Compound & System & Theory & Remark & E_TS − E_IS (activation barrier from the start of the path) [eV] \\
\hline
otherwise clean AlN(10-10) & reaction Al(CH3)2* + H* → AlCH3* + CH4(g) (elimination from an adsorbed fragment; the group's CH3 leaves with the other site's H) at two bonded surface atoms (Al-H and N-Al(CH3)2), slab area 1.23 nm² per cell & r2SCAN+rVV10 & not checked against measurements; a higher saddle may lie on the way; the forward barrier counts from a state in which a bond has already changed; the saddle covers only a later part of the step; the surface rearranged as it relaxed & 2.19 \\